crystal  space group  case  functional  remark  result
beta-gallium oxide  C2/m  zinc interstitial, q = +2, w/o free-carrier scattering, directional avg.  PBEsol (partly with r²SCAN force constants) + T-matrix and Boltzmann transport  the same calculation in r2SCAN missed its lab check on dopants that give free carriers; the defect's scattering is probably a little low  lattice thermal conductivity at 300 K (1e17 defects/cm³) 17.0 W/(m K); lattice thermal conductivity at 300 K (1e18 defects/cm³) 16.9 W/(m K); lattice thermal conductivity at 300 K (1e19 defects/cm³) 16.1 W/(m K); lattice thermal conductivity at 300 K (1e20 defects/cm³) 12.3 W/(m K); lattice thermal conductivity at 300 K (1e21 defects/cm³) 6.26 W/(m K)
4H-silicon carbide  P6_3mc  nickel interstitial, 4H, q = +1, 1 unpaired spin(s), phonon–carrier scattering neglected, 1×10^20 cm⁻³ defects, averaged over directions  HSE06 (partly with r²SCAN force constants) + T-matrix and Boltzmann transport  the same calculation in r2SCAN missed its lab check on dopants that give free carriers; the defect's scattering is probably a little low; leaves out scattering by the defect's spin or reorientation; rough, as its electronic state depends on the k-points  lattice thermal conductivity at 300 K (free paths limited by boundaries to 20 nm) 24.7 W/(m K); lattice thermal conductivity at 300 K (free paths limited by boundaries to 100 nm) 50.2 W/(m K); lattice thermal conductivity at 300 K (free paths limited by boundaries to 1000 nm) 81.6 W/(m K)
ZnO (zinc oxide)  -  substitutional cobalt on the zinc site, charge state 0, 3 unpaired spins, defect concentration 1e20 cm⁻³, isotropic average  HSE06 (partly with r²SCAN force constants) + T-matrix and Boltzmann transport  the same calculation in r2SCAN missed its lab check; leaves out scattering by the defect's spin or reorientation; the change in the bonds probably reaches beyond the atoms calculated  lattice thermal conductivity at 300 K (free paths limited by boundaries to 20 nm) 10.9 W/(m K); lattice thermal conductivity at 300 K (free paths limited by boundaries to 100 nm) 22.4 W/(m K); lattice thermal conductivity at 300 K (free paths limited by boundaries to 1000 nm) 39.2 W/(m K)